Calculated properties

We ran HSE06 on r2SCAN geometries on an In atom (bonded to 7 O; 2.73 Å from the defect) at interstitial H (charge +1; as a hydroxyl; nearest metals In at 2.5 Å, In at 2.6 Å, In at 2.7 Å, In at 2.7 Å and Ga at 3.2 Å) in amorphous In-Ga-O with In:Ga = 2:1 (remark: such values missed their lab check, which had only other elements; a learned potential made the glass) and found that its ¹¹⁵In quadrupole coupling C_Q (eQV_zz/h) is -132 MHz. When an In atom (bonded to 5 O and 1 H; to 6 O without the defect; 2.01 Å from the defect) at an O vacancy holding one H (charge -1; as H on metal; the missing O was bonded to 3 In; nearest metals In at 1.9 Å, In at 2.0 Å, In at 2.4 Å, In at 3.0 Å and Ga at 3.5 Å) in amorphous oxide with a metal composition of In:Ga:Zn = 3:2:1 is calculated with r²SCAN (remark: such values missed their lab check, which had only other elements; a learned potential made the glass; metals trap two of the electrons, and in HSE06 such forms are almost never as stable as charge +1), the ¹¹⁵In quadrupole coupling C_Q (eQV_zz/h) is 252 MHz and the η (EFG) is 0.64. When an In atom (bonded to 6 O at 2.12 to 2.23 Å) in amorphous In-Zn-O with In:Zn = 5:1 (sample 7, generated by quenching, no defect introduced) is calculated with r²SCAN (remark: such values missed their lab check, which had only other elements; a learned potential made the glass), the ¹¹⁵In quadrupole coupling C_Q (eQV_zz/h) is 157 MHz and the η (EFG) is 0.83. When an In atom (with a share of the trapped electrons; neighbours O at 2.18, 2.20, 2.27 and 2.33 Å; nearest metal Ga at 2.60 Å; 2.45 Å from the defect) at interstitial H (charge -1; as a hydroxyl; nearest metals In at 2.4 Å, Ga at 2.6 Å, In at 2.8 Å, Ga at 3.1 Å and Ga at 3.3 Å) in amorphous In-Ga-O with In:Ga = 1:1 is calculated with LAK on r2SCAN geometries (remark: such values missed their lab check, which had only other elements; a learned potential made the glass; metals trap two of the electrons, and in HSE06 such forms are almost never as stable as charge +1; the sign means little, as η is near 1), the ¹¹⁵In quadrupole coupling C_Q (eQV_zz/h) is -336 MHz and the η (EFG) is 0.85. We ran HSE06 on r2SCAN geometries on an In atom (bonded to 6 O at 2.09 to 2.46 Å) in amorphous In2O3 (sample 7, generated by quenching, no defect introduced) (remark: such values missed their lab check, which had only other elements; a learned potential made the glass) and found that its ¹¹⁵In quadrupole coupling C_Q (eQV_zz/h) is -103 MHz. When an In atom (bonded to 6 O; 3.58 Å from the defect) at interstitial H (charge -1; as a hydroxyl; nearest metals Zn at 2.4 Å, In at 2.6 Å, Ga at 2.6 Å, In at 2.7 Å and In at 2.9 Å) in amorphous oxide with a metal composition of In:Ga:Zn = 3:1:1 is calculated with LAK on r2SCAN geometries (remark: such values missed their lab check, which had only other elements; a learned potential made the glass; metals trap two of the electrons, and in HSE06 such forms are almost never as stable as charge +1; includes a lasting rearrangement of the glass), the ¹¹⁵In quadrupole coupling C_Q (eQV_zz/h) is -196 MHz. We ran HSE06 on r2SCAN geometries on an In atom (bonded to 4 O; to 6 O without the defect; 2.69 Å from the defect) at an O vacancy (charge +2; the missing O was bonded to 3 In and 1 Zn; nearest metals In at 2.1 Å, In at 2.4 Å, In at 2.7 Å, Zn at 2.8 Å and Zn at 3.4 Å) in amorphous In-Ga-Zn oxide (In:Ga:Zn = 2:1:3) (remark: such values missed their lab check, which had only other elements; a learned potential made the glass; includes a lasting rearrangement of the glass) and found that its ¹¹⁵In quadrupole coupling C_Q (eQV_zz/h) is -245 MHz. When an In atom (bonded to 5 O; to 6 O without the defect; 2.96 Å from the defect) at interstitial H (charge -1; as a hydroxyl; nearest metals In at 2.3 Å, Zn at 2.4 Å, In at 2.5 Å, In at 2.7 Å and In at 2.9 Å) in amorphous In-Ga-Zn oxide (In:Ga:Zn = 10:1:1) is calculated with r²SCAN (remark: such values missed their lab check, which had only other elements; a learned potential made the glass; it may ionize in a larger cell; metals trap two of the electrons, and in HSE06 such forms are almost never as stable as charge +1; includes a lasting rearrangement of the glass), the ¹¹⁵In quadrupole coupling C_Q (eQV_zz/h) is 136 MHz and the η (EFG) is 0.77. When an In atom (with a share of the trapped electrons; neighbours O at 2.13, 2.15, 2.18 and 2.20 Å; nearest metal In at 2.81 Å; 4.08 Å from the defect) at interstitial H (charge -1; as a hydroxyl; nearest metals In at 2.4 Å, In at 2.5 Å, In at 2.6 Å, Zn at 2.6 Å and In at 2.9 Å) in amorphous In-Zn-O with In:Zn = 2:1 is calculated with LAK on r2SCAN geometries (remark: such values missed their lab check, which had only other elements; a learned potential made the glass; the structure isn't a minimum in HSE06; it may ionize in a larger cell; metals trap two of the electrons, and in HSE06 such forms are almost never as stable as charge +1; includes a lasting rearrangement of the glass), the ¹¹⁵In quadrupole coupling C_Q (eQV_zz/h) is 206 MHz and the η (EFG) is 0.34. When an In atom (bonded to 5 O at 2.07 to 2.14 Å) in amorphous oxide with a metal composition of In:Ga:Zn = 1:4:1 (sample 6, generated by quenching, no defect introduced) is calculated with r²SCAN (remark: such values missed their lab check, which had only other elements; a learned potential made the glass), the ¹¹⁵In quadrupole coupling C_Q (eQV_zz/h) is 247 MHz and the η (EFG) is 0.45. We ran HSE06 on r2SCAN geometries on an In atom (bonded to 6 O at 2.07 to 2.49 Å) in amorphous In-Ga-O with In:Ga = 3:1 (sample 8, generated by quenching, no defect introduced) (remark: such values missed their lab check, which had only other elements; a learned potential made the glass; the sign means little, as η is near 1) and found that its ¹¹⁵In quadrupole coupling C_Q (eQV_zz/h) is -239 MHz. We ran LAK on r2SCAN geometries on an In atom (bonded to 6 O; 3.36 Å from the defect) at an O vacancy holding one H (charge -1; as H on metal; the missing O was bonded to 2 In and 1 Ga; nearest metals In at 2.0 Å, In at 2.1 Å, Ga at 2.1 Å, Zn at 2.7 Å and Zn at 3.2 Å) in amorphous In-Ga-Zn oxide (In:Ga:Zn = 2:1:1) (remark: such values missed their lab check, which had only other elements; a learned potential made the glass; it may ionize in a larger cell; metals trap two of the electrons, and in HSE06 such forms are almost never as stable as charge +1) and found that its ¹¹⁵In quadrupole coupling C_Q (eQV_zz/h) is -258 MHz. When an In atom (bonded to 6 O; 3.23 Å from the defect) at interstitial H (charge -1; as a hydroxyl; nearest metals Ga at 2.4 Å, Ga at 2.5 Å, Ga at 2.7 Å, Ga at 2.8 Å and In at 3.2 Å) in amorphous In-Ga-O with In:Ga = 1:2 is calculated with HSE06 on r2SCAN geometries (remark: such values missed their lab check, which had only other elements; a learned potential made the glass; it may ionize in a larger cell; metals trap two of the electrons, and in HSE06 such forms are almost never as stable as charge +1), the ¹¹⁵In quadrupole coupling C_Q (eQV_zz/h) is 152 MHz. We ran r²SCAN on an In atom (bonded to 5 O; 3.64 Å from the defect) at interstitial H (charge +1; as a hydroxyl; nearest metals Zn at 2.3 Å, Zn at 2.4 Å, In at 2.5 Å, Zn at 2.5 Å and Zn at 2.6 Å) in amorphous In-Zn-O with In:Zn = 1:2 (remark: such values missed their lab check, which had only other elements; a learned potential made the glass) and found that its ¹¹⁵In quadrupole coupling C_Q (eQV_zz/h) is 115 MHz and its η (EFG) is 0.34. We ran r²SCAN on an In atom (bonded to 5 O at 2.04 to 2.25 Å) in amorphous In-Ga-Zn oxide (In:Ga:Zn = 5:1:6) (defect-free, quenched sample 5) (remark: such values missed their lab check, which had only other elements; a learned potential made the glass) and found that its ¹¹⁵In quadrupole coupling C_Q (eQV_zz/h) is -128 MHz and its η (EFG) is 0.44.